First-principles data

1. SrSn<sub>2</sub>Te<sub>3</sub> (P-3m1), (11-20) facet, 9.0 Å thick: PBEsol electron affinity χ 3.20 eV
2. TlNi3O6 (C2/m), (010) surface, 8.4 Å film: PBEsol magnetic moment per atom 0.10 Bohr magnetons per atom
3. LaYPS (R3m), (11-20) surface, 8.1 Å film: r²SCAN+D3(BJ)+SOC theoretical energy band gap 0.00 eV
4. MnCr<sub>2</sub>TeO<sub>8</sub> (Cmmm), neutral missing oxygen atom (VO) (next to 1 Cr, 1 Mn and 1 Te), calculated in a cell of 24 atoms: HSE06 (remark: not the ground state) density of states within about 0.4 eV of the Fermi energy 0.094 states/eV per atom, spin polarization near the Fermi level 99.94 %, net spin magnetization integrated over the cell 18 μB, largest on-site spin moment 3.394 μB
5. Na2Cu2ZrS4 (C2/m), (001) surface, 19.5 Å film: vdW-DF-cx IP 2.83 eV
6. ScRuGa5 (P4/mmm), Lu substituting for Sc, 1 in 4: r2SCAN lattice parameter along the a axis 4.221 Å, lattice parameter c 6.685 Å, avg. dopant–NN distance (14 neighbors) 3.006 Å, atomic volume change ΔΩ/Ω<sub>0</sub> 0.885 %
7. VPd<sub>5</sub>Au<sub>2</sub> (I4/mmm), (100) facet, 9.8 Å thick: PBEsol magnetic moment per atom 0.09 Bohr magnetons per atom
8. WC-type molybdenum monocarbide, phosphorus on the carbon site (PC), substituted fraction x = 1/18: GAM density of states within about 0.4 eV of the Fermi energy 0.238 states/eV per atom
9. YAgZrS<sub>4</sub> (Imma): HSE06 absorption edge at α = 10 μm⁻¹ 3.071 eV, reflectance at 589 nm 22.44 %, refractive index n (λ = 589 nm) 2.797, k at 589 nm 0.093, refractive index n (λ = 193 nm) 2.383, k at 193 nm 1.300
10. ordered MgS<sub>0.2</sub>Se<sub>0.8</sub> (Immm), (010) facet, 8.1 Å thick: r²SCAN+D3(BJ) electron affinity χ 2.99 eV
11. Au<sub>8</sub>Sn (I4/mmm), (001) facet, 8.2 Å thick: PBEsol surface energy 1.03 J/m2
12. H<sub>3</sub>GaNF<sub>3</sub> (C2), arsenic on the nitrogen site (AsN), substituted fraction x = 1/6: HSE06 lattice parameter along the a axis 5.468 Å, b lattice parameter 10.49 Å, lattice parameter c 5.487 Å, avg. dopant–NN distance (3 neighbors) 1.480 Å, atomic volume change ΔΩ/Ω<sub>0</sub> 6.014 %